r²SCAN+rVV10//rev-vdW-DF2 predicts that the reaction CoCp(CO)2(g) + 2 SiH4(g) → CoSi2(s) + CpH(g) + 2 CO(g) + 7/2 H2(g) (remark: this method missed its lab check, putting depositions too far uphill) has an electronic energy change of the reaction, ΔE of 0.06 eV, a reaction free energy ΔG(T = 200 °C, pi = 1 bar for each gas) of -2.11 eV, a reaction free energy ΔG(T = 300 °C, pi = 1 bar for each gas) of -2.53 eV and a reaction free energy ΔG(T = 400 °C, pi = 1 bar for each gas) of -2.94 eV.

r²SCAN predicts that the O_i–O_i complex in alpha-aluminium oxide (R-3c) (charge-state-specific ground-state geometry) (remark: the supercell may bias an open shell's anisotropy; not checked against measurements) has a lowest of the three principal elastic dipole components, charge +2, Fermi level pinned to the VBM (positive = lattice dilation) of 27.0 eV, an intermediate principal value of the force dipole tensor (elastic dipole, positive for dilation of the crystal) in the +2 charge state, EF at the valence band top of 34.4 eV and a highest principal component of the elastic dipole tensor, P_max (charge state +2, Fermi level at the valence band maximum, positive for expansion of the host) of 48.1 eV.

HSE06-D3(BJ)//r²SCAN+rVV10 predicts that the reaction Ga* + 3 F* + Hhfac(g) → Ga vacancy + GaF2(hfac)(g) + HF(g) at a top Ga atom (originally bonded to 5 F) on fivefold site of GaF3(01-12) (surface area of 2.01 nm² per cell) (remark: r2SCAN+rVV10 missed its lab check on which materials etch) has an overall reaction energy, normalized per atom removed of 3.41 eV.

optB88-vdW//rev-vdW-DF2 predicts that the reaction iPr-amd* → CH3CH(CH2)NC(CH3)NCH(CH3)CH3* + H* on Al-terminated θ-CuAl2(001) (iPr-amd: N,N'-diisopropylacetamidinate) (remark: the same calculation in rev-vdW-DF2 missed its lab check) has an activation energy from the adsorbed reactant of 1.44 eV.